Q: What does r²SCAN+rVV10//rev-vdW-DF2 give for the surface reaction Al(C2H5)(ads) + H(ads) → Al(ads) + C2H6(ads) on Al-terminated RuAl(100) (remark: this method puts whole depositions too far uphill)?
A: The reaction energy for separately adsorbed reactants and products is -0.34 eV.

Q: What does RPBE//rev-vdW-DF2 give for SiF3I* → SiF3* + I* on Co/Si-terminated CoSi(100) (remark: not checked against measurements)?
A: The reaction energy for separately adsorbed reactants and products is -1.18 eV.

Q: What does HSE06-D3(BJ)//r²SCAN+rVV10 give for the reaction O-H* + Hf(MeCp)2Me(OMe) → O-Hf(MeCp)2Me* + MeOH (Hf(MeCp)2Me(OMe) = methoxo(methyl)bis(methylcyclopentadienyl)hafnium) at a full inhibitor layer of (dimethylamino)trimethylsilane (bound by SiMe3(NMe2) + H* → SiC3H9* + C2H7N; 2.8 per nm²) on amorphous SiO2 surface with an OH density of 4.1 nm⁻² (in-plane cell area 1.45 nm²) (remark: not checked against measurements; a spectator ligand has slipped on or left its metal; one patch of a glass that a learned potential made; the slab has a lower form)?
A: The final-state energy with products adsorbed, relative to reactants at infinite separation is 2.25 eV.

Task: estimate the optB88-vdW//r²SCAN+rVV10 result for the reaction O-[C4H12NSi]* + MoO2Cl2 → O-MoOCl2(O[C4H12NSi])* at a full inhibitor layer of (dimethylamino)trimethylsilane (bound by SiMe3(NMe2) → SiC4H12N* + CH3*; 0.9 per nm²) on bare amorphous Al2O3 (1.11 nm² cell) (remark: not checked against measurements; one patch of a glass that a learned potential made).
Answer: final-state energy with products adsorbed, relative to reactants at infinite separation -0.85 eV

Task: estimate the optB88-vdW//rev-vdW-DF2 result for the H-elimination step cyclo[CH2CH2CH2CH2CH2CH2CHCH]* → cyclo[CH2CH2CH2CHCH2CH2CHCH]* + H* on an Ir(111) slab (remark: not checked against measurements).
Answer: reaction energy for separately adsorbed reactants and products 0.10 eV

Q: What does RPBE//rev-vdW-DF2 give for the reaction Mo(Cp)* + H* → Mo* + CpH* on Mo(321) (remark: this method puts whole depositions too far uphill)?
A: The reaction energy for separately adsorbed reactants and products is 0.46 eV.

Task: estimate the optB88-vdW//rev-vdW-DF2 result for cyclo[C(C(CH3)2)CHCHC(CH2)CHCH]_ad → cyclo[C(C(CH2)(CH3))CHCHC(CH2)CHCH]_ad + H_ad on the (0001) surface of Ru (remark: not checked against measurements).
Answer: reaction energy for separately adsorbed reactants and products -0.34 eV

Q: What does rev-vdW-DF2 give for *NbF5 + *SiI3 → *NbF4 + *SiFI3 on Si-terminated NbSi2(10-12) (remark: this method puts whole depositions too far uphill)?
A: The reaction energy for separately adsorbed reactants and products is 0.21 eV.